According to r2SCAN+rVV10//rev-vdW-DF2, O3 adsorbed on Ru(0001) precovered with 1.3 dmpd per nm² (1.59 nm² cell, dmpd: 2,4-dimethylpentadienyl) (remark: the same calculation in rev-vdW-DF2 missed its lab check on clean surfaces; includes a transfer of charge that depends on the cell, and is probably overstated; an adsorbed state may be short-lived; only a state on top of the layer, and a chemisorbed one may have been missed; it may split as it lands) has an Ead (negative = bound) of -1.02 eV.
According to RPBE//rev-vdW-DF2, MoOF4 adsorbed on Mo(110) with an Zn precoverage of 14.3 nm⁻² (1.12 nm² surface supercell) (remark: the same calculation in rev-vdW-DF2 missed its lab check on clean surfaces) has an Ead (negative = bound) of -0.30 eV.
According to ωB97M-V//r2SCAN+rVV10, dicobalt hexacarbonyl tert-butylacetylene adsorbed on hydroxylated monoclinic HfO2(-111), with 2.3 terminal OH, 2.3 bridging OH and 2.3 H2O per nm² (not dissociated, surface concentration 0.76E14 cm-2) (remark: not checked against measurements) has an energy of adsorption, negative when adsorption is favorable of -1.02 eV.